Computed values

Q: What does r2SCAN+rVV10 with HSE06 band edges give for BaNiO3(10-10) on a LaCrO3(110) substrate?
A: The valence band lineup (film measured from the substrate) is -0.73 eV and the conduction band lineup (film measured from the substrate) is -1.94 eV.